At the r²SCAN+D4 level, HfTaSe4 (C2/m, monoclinic) shows a magnetic moment per atom of 0.00 Bohr magnetons per atom.